Simulation summary

Al5Co6Fe in Cmmm, (112)-oriented surface
functional: DFT (r2SCAN)
surface energy: 2.6 J m-2

PbKIO6 in P312, (11-24)-oriented surface
functional: DFT (r2SCAN)
surface energy: 0.6 J m-2

CuUF6 in R-3, (01-12) surface
functional: r2SCAN+rVV10
remark: may be polar
surface energy: 0.6 J m-2

B2 PtSc in Pm-3m, (211)-oriented surface
functional: DFT (r2SCAN)
surface energy: 1.4 J m-2

NaTeF5 in Pnma, (111) surface
functional: r2SCAN+rVV10
surface energy: 0.3 J m-2

CaMg7Cd24Te32 in Fmm2, (100) surface
functional: DFT (r2SCAN)
surface energy: 0.3 J m-2

Ti2ZrN2 in R-3m, (01-18)-oriented surface
functional: DFT (r2SCAN)
surface energy: 2.0 J m-2

MgNi2 in Fd-3m, (110) surface
functional: r2SCAN+rVV10
surface energy: 2.1 J m-2

Ba15CdZr12Ti4O48 in Cm, (11-1) surface
functional: DFT (r2SCAN)
remark: may be polar
surface energy: 1.2 J m-2

Cu2SrAs2 in I4/mmm, (001)-oriented surface
functional: r2SCAN+rVV10
surface energy: 0.8 J m-2

lanthanum metaphosphate in C2221, (130)-oriented surface
functional: r2SCAN+rVV10
remark: perhaps lowered by a distortion
surface energy: 0.8 J m-2

Re4InC14O14I3 in P-1, (011)-oriented surface
functional: r2SCAN+rVV10
remark: perhaps lowered by a distortion
surface energy: 0.1 J m-2